First-principles data

With r2SCAN + spin-orbit coupling, we obtain for AlFe6B2 [Immm] a magnetocrystalline anisotropy coefficient of 0.37 MJ/m³, a magnetocrystalline anisotropy (MCA) of 0.036 meV per magnetic atom, a magnetocrystalline anisotropy field μ₀H_A of 0.52 T, a dimensionless magnetic hardness (κ) of 0.38 and a theoretical maximum energy product of 522 kJ/m³. With r2SCAN+rVV10, we obtain for the 197Au Mössbauer resonance in AuLaSrTe2Se [Cmcm] an electric quadrupole splitting at the gold nucleus of -1.00 mm/s, an EFG tensor eigenvalue Vzz for Au of -8.94 ×10²¹ V/m² and a quadrupole asymmetry parameter for gold of 0.56. Calculations on MnO(SeO4) [C2/c] with r2SCAN+U shifted to the HSE06 gap yield a photon energy at which the direct absorption coefficient reaches 10 μm⁻¹ of 2.56 eV. With r2SCAN + spin-orbit coupling, we obtain for CuPd6Co2 [Fmmm] a magnetocrystalline anisotropy coefficient of 0.70 MJ/m³, a magnetocrystalline anisotropy (MCA) of 0.27 meV per magnetic atom, a magnetocrystalline anisotropy field μ₀H_A of 3.2 T, a dimensionless magnetic hardness (κ) of 1.72 and a theoretical maximum energy product of 59 kJ/m³. With optB88-vdW, we obtain for Nb [Im-3m] an elastic stiffness constant C44 of 8.5 GPa and an elastic stiffness constant C66 of 8.5 GPa. Experiment gives it a C44 of 28.7 GPa (bcc, 298 K). With r2SCAN with HSE06 band edges, we obtain for interstitial B in Na2BeB2O5 [C2/c] (remark: further charges may be stable) a number of unpaired spins in charge state +3 of 0.00, a number of unpaired spins in charge state +1 of 0.00, a number of unpaired spins in charge state 0 of 1 and a number of unpaired spins in charge state -1 of 0.00. With r2SCAN+U shifted to the HSE06 gap, we obtain for Fe3As2O16 [P-1] a n∞ of 2.44, an electronic contribution to the dielectric constant of 6.19, a real part of the complex refractive index at 589 nm of 1.97, an optical anisotropy Δn in the long-wavelength limit of 1.093, a birefringence value (Δn) at λ = 589 nm of 0.314 and a photon energy at which the direct absorption coefficient reaches 1 μm⁻¹ of 1.13 eV. Calculations on BiPd6V [P4/mmm] with r2SCAN + spin-orbit coupling yield a vanadium orbital moment m_orb for S ∥ c of 0.042 Bohr magnetons and a bismuth orbital moment m_orb for S ∥ c of 0.002 Bohr magnetons.